First-principles data

Task: estimate the PBEsol on r2SCAN geometries result for Pd impurity in zirconium disilicide (No. 63) (rich limits from the elemental reference phases or the onset of spontaneous vacancy formation, neglecting secondary compound phases) (remark: not checked against measurements).
Answer: equilibrium activation energy for diffusion by the interstitial mechanism, relative to its most stable site (Zr-rich limit) 3.92 eV and equilibrium activation energy for diffusion by the interstitial mechanism, relative to its most stable site (Si-rich limit) 2.78 eV

Task: estimate the optB86b-vdW on r2SCAN geometries result for Ir impurity in tungsten disilicide (No. 139) (rich limits from the elemental reference phases or the onset of spontaneous vacancy formation, neglecting secondary compound phases) (remark: not checked against measurements; may not be converged with the cell's size; this route is in doubt).
Answer: equilibrium activation energy for diffusion by the interstitial mechanism, relative to its most stable site (W-rich limit) 6.40 eV and equilibrium activation energy for diffusion by the interstitial mechanism, relative to its most stable site (Si-rich limit) 7.32 eV

Task: estimate the RPBE on r2SCAN geometries result for dissolved Zn in Nb2N (P-31m) (rich limits set by the pure elements or spontaneous vacancies, ignoring other compounds) (remark: not checked against measurements).
Answer: equilibrium activation energy for diffusion by the interstitial mechanism, relative to its most stable site (Nb-rich limit) 3.87 eV and equilibrium activation energy for diffusion by the interstitial mechanism, relative to its most stable site (N-rich limit) 5.09 eV

Task: estimate the r²SCAN result for Cu impurity in tantalum nitride (No. 189) (rich limits from the elemental reference phases or the onset of spontaneous vacancy formation, neglecting secondary compound phases) (remark: not checked against measurements; may not be converged with the cell's size; this route is in doubt).
Answer: equilibrium activation energy for diffusion by the interstitial mechanism, relative to its most stable site (Ta-rich limit) 5.68 eV and equilibrium activation energy for diffusion by the interstitial mechanism, relative to its most stable site (N-rich limit) 8.38 eV

Task: estimate the r²SCAN result for Sb impurity in niobium disilicide (No. 180) (rich limits from the elemental reference phases or the onset of spontaneous vacancy formation, neglecting secondary compound phases) (remark: not checked against measurements).
Answer: equilibrium activation energy for diffusion by the interstitial mechanism, relative to its most stable site (Nb-rich limit) 6.22 eV and equilibrium activation energy for diffusion by the interstitial mechanism, relative to its most stable site (Si-rich limit) 5.42 eV

Task: estimate the RPBE on r2SCAN geometries result for Be impurity in hafnium nitride (No. 225) (rich limits from the elemental reference phases or the onset of spontaneous vacancy formation, neglecting secondary compound phases) (remark: not checked against measurements).
Answer: equilibrium activation energy for diffusion by the interstitial mechanism, relative to its most stable site (Hf-rich limit) 5.32 eV and equilibrium activation energy for diffusion by the interstitial mechanism, relative to its most stable site (N-rich limit) 5.44 eV

Task: estimate the PBEsol on r2SCAN geometries result for dissolved Mn in V2N (P-31m) (rich limits set by the pure elements or spontaneous vacancies, ignoring other compounds) (remark: not checked against measurements; this route is in doubt).
Answer: equilibrium activation energy for diffusion by the interstitial mechanism, relative to its most stable site (V-rich limit) 3.78 eV and equilibrium activation energy for diffusion by the interstitial mechanism, relative to its most stable site (N-rich limit) 5.47 eV

Q: What does PBEsol on r2SCAN geometries give for Ga impurity in titanium diboride (No. 191) (rich limits from the elemental reference phases or the onset of spontaneous vacancy formation, neglecting secondary compound phases) (remark: not checked against measurements; may not be converged with the cell's size; this route is in doubt)?
A: The equilibrium activation energy for diffusion by the interstitial mechanism, relative to its most stable site (Ti-rich limit) is 9.57 eV and the equilibrium activation energy for diffusion by the interstitial mechanism, relative to its most stable site (B-rich limit) is 9.87 eV.

Q: What does PBEsol on r2SCAN geometries give for Re impurity in palladium silicide (No. 189) (rich limits from the elemental reference phases or the onset of spontaneous vacancy formation, neglecting secondary compound phases) (remark: not checked against measurements; this route is in doubt)?
A: The equilibrium activation energy for diffusion by the interstitial mechanism, relative to its most stable site (Pd-rich limit) is 3.14 eV and the equilibrium activation energy for diffusion by the interstitial mechanism, relative to its most stable site (Si-rich limit) is 4.27 eV.

Q: What does RPBE on r2SCAN geometries give for dissolved V in Ni3Si (Pm-3m) (rich limits set by the pure elements or spontaneous vacancies, ignoring other compounds) (remark: not checked against measurements)?
A: The equilibrium activation energy for diffusion by the interstitial mechanism, relative to its most stable site (Ni-rich limit) is 5.02 eV and the equilibrium activation energy for diffusion by the interstitial mechanism, relative to its most stable site (Si-rich limit) is 4.27 eV.

Task: estimate the optB86b-vdW on r2SCAN geometries result for Fe impurity in iridium monosilicide (No. 62) (rich limits from the elemental reference phases or the onset of spontaneous vacancy formation, neglecting secondary compound phases) (remark: not checked against measurements).
Answer: equilibrium activation energy for diffusion by the interstitial mechanism, relative to its most stable site (Ir-rich limit) 2.59 eV and equilibrium activation energy for diffusion by the interstitial mechanism, relative to its most stable site (Si-rich limit) 3.89 eV

Q: What does PBEsol on r2SCAN geometries give for Li impurity in Ta4N5 (No. 87) (rich limits from the elemental reference phases or the onset of spontaneous vacancy formation, neglecting secondary compound phases) (remark: not checked against measurements; this route is in doubt)?
A: The equilibrium activation energy for diffusion by the interstitial mechanism, relative to its most stable site (Ta-rich limit) is 5.77 eV and the equilibrium activation energy for diffusion by the interstitial mechanism, relative to its most stable site (N-rich limit) is 6.58 eV.

Task: estimate the RPBE on r2SCAN geometries result for Ir impurity in titanium disilicide (No. 63) (rich limits from the elemental reference phases or the onset of spontaneous vacancy formation, neglecting secondary compound phases) (remark: not checked against measurements).
Answer: equilibrium activation energy for diffusion by the interstitial mechanism, relative to its most stable site (Ti-rich limit) 4.91 eV and equilibrium activation energy for diffusion by the interstitial mechanism, relative to its most stable site (Si-rich limit) 4.22 eV

Task: estimate the PBEsol on r2SCAN geometries result for dissolved Ir in Nb (Im-3m) (remark: the same calculation in r2SCAN missed its lab check).
Answer: equilibrium E_a for interstitial diffusion, from the ground-state site 4.14 eV

Task: estimate the RPBE on r2SCAN geometries result for dissolved Pd in Hf (P63/mmc) (remark: the same calculation in r2SCAN missed its lab check).
Answer: equilibrium E_a for interstitial diffusion, from the ground-state site 2.31 eV

Task: estimate the r²SCAN result for dissolved Fe in W2C (P-31m) (rich limits set by the pure elements or spontaneous vacancies, ignoring other compounds) (remark: not checked against measurements).
Answer: equilibrium activation energy for diffusion by the interstitial mechanism, relative to its most stable site (W-rich limit) 4.61 eV and equilibrium activation energy for diffusion by the interstitial mechanism, relative to its most stable site (C-rich limit) 4.65 eV